{"formula": "ZrTa6B14", "sg": "P6/m", "case": "compare: mixture", "xc": "LDA against the same mixture", "LDA decomposition energy (compound minus competing-phase mixture) [meV/atom]": 21}
{"formula": "Au3P2", "sg": "R-3m", "case": "compare: mixture", "xc": "LDA against the same mixture", "LDA decomposition energy (compound minus competing-phase mixture) [meV/atom]": -29}
{"formula": "B2LaRh3", "sg": "P6/mmm", "case": "compare: mixture", "xc": "LDA against the same mixture", "LDA decomposition energy (compound minus competing-phase mixture) [meV/atom]": -8}
{"formula": "TiGeSe", "sg": "P4/nmm", "case": "compare: mixture", "xc": "LDA against the same mixture", "LDA decomposition energy (compound minus competing-phase mixture) [meV/atom]": -17}
{"formula": "B4MnMo2", "sg": "Immm", "case": "compare: mixture", "xc": "LDA against the same mixture", "LDA decomposition energy (compound minus competing-phase mixture) [meV/atom]": 135}
{"formula": "MgO2 (magnesium dioxide)", "sg": "Pa-3", "case": "compare: mixture", "xc": "LDA against the same mixture", "LDA decomposition energy (compound minus competing-phase mixture) [meV/atom]": 94}